Crystal & Case & Theory & Remark & Result \\
\hline
clean Si(001)-2×1, calculated in a cell of four dimers & neutral Al atom on Si's site, 1.18 nm² cell & RPBE//r2SCAN+rVV10 & r2SCAN+rVV10 missed its lab check; may include the trapping of the dopant's carrier & energy of the atom in the sixth layer relative to the ninth layer 0.14 eV \\
clean Ge(001)-2×1 & neutral Si atom on Ge's site, 1.28 nm² cell & RPBE//r2SCAN+rVV10 & r2SCAN+rVV10 missed its lab check & energy of the atom in the sixth layer relative to the ninth layer 0.00 eV \\
clean Si(001)-(2×1) & neutral Bi atom on Si's site, surface supercell of 2.36 nm² & rev-vdW-DF2//r2SCAN+rVV10 & r2SCAN+rVV10 missed its lab check & energy of the atom in the sixth layer relative to the ninth layer -0.13 eV \\
H-covered Si(001)-2×1, strained by +1.5% in its plane & neutral As atom on Si's site, 2.44 nm² cell & HSE06-D3(BJ)//r2SCAN+rVV10 & r2SCAN+rVV10 missed its lab check; its electronic state is in doubt & energy of the atom in the sixth layer relative to the ninth layer -0.01 eV; segregation energy from the ninth atomic layer to the top atomic layer, with that site's H gone to the gas as ½ H2 (negative if favourable) -0.77 eV \\
Cl-covered Si(001)-2×1 & neutral C atom on Si's site, 2.36 nm² cell & RPBE//r2SCAN+rVV10 & r2SCAN+rVV10 missed its lab check & energy of the atom in the sixth layer relative to the ninth layer -0.03 eV \\
Si(001)-2×1, clean, simulated with four surface dimers per cell & neutral Sb atom on Si's site, surface supercell of 1.18 nm² & RPBE//r2SCAN+rVV10 & r2SCAN+rVV10 missed its lab check & energy of the atom in the sixth layer relative to the ninth layer -0.22 eV \\
strained Si(001)-2x1:H (+3.0% in-plane, negative for compression) & neutral Ga atom on Si's site, surface supercell of 2.51 nm² & rev-vdW-DF2//r2SCAN+rVV10 & r2SCAN+rVV10 missed its lab check & energy of the atom in the sixth layer relative to the ninth layer 0.00 eV; segregation energy from the ninth atomic layer to the top atomic layer, with that site's H gone to the gas as ½ H2 (negative if favourable) -0.18 eV \\
Si(001)-(2×1)-Cl surface & neutral Pb atom on Si's site, surface supercell of 2.36 nm² & r2SCAN+rVV10 & this method missed its lab check & energy of the atom in the sixth layer relative to the ninth layer -0.02 eV \\
Ge(001)-(2×1)-Cl surface & neutral Sn atom on Ge's site, surface supercell of 1.28 nm² & HSE06-D3(BJ)//r2SCAN+rVV10 & r2SCAN+rVV10 missed its lab check & energy of the atom in the sixth layer relative to the ninth layer -0.01 eV \\